Within Boltzmann transport with scattering in proportion to the density of states (r2SCAN's bands fitted to HSE06's, with spin-orbit coupling), zinc-blende InSb (F-43m) is found to have a Seebeck coefficient at 300 K and a hole concentration of 10²⁰ cm⁻³ (scattering rate proportional to the DOS) of 36 uV/K.
Within Boltzmann transport with scattering in proportion to the density of states (r2SCAN's bands fitted to HSE06's, with spin-orbit coupling), HgCdTeSe (R3m) (temperature: 300, bands: hse06, doping: 20) is found to have a Seebeck coefficient at 300 K and a hole concentration of 10²⁰ cm⁻³ (scattering rate proportional to the DOS) of 11 uV/K.